Calculated properties

Within r2SCAN+rVV10, a $\mathrm{Cu_{Sb}}$ center in BiSbTe$_{3}$ (P2/m) (ordered phase of the alloy) is found to have a nearest-neighbour Cu–Te distance, charge state -2 of 2.52 Å and an off-center displacement of Cu (charge state -2) of 1.24 Å.